Simulation summary

interstitial O2 in low-density a-InGaZnO4 (5.53 g/cm³), EF = E_CBM, with respect to O2(g); HISS (remark: a learned potential made the glass; not checked against measurements, and a related check on crystals missed; without dispersion); standard deviation over sites beside voids of the formation energy (charge 0) 0.32 eV; standard deviation over sites beside voids of the formation energy (charge -1) 0.37 eV; standard deviation over sites beside voids of the formation energy (charge -2) 0.45 eV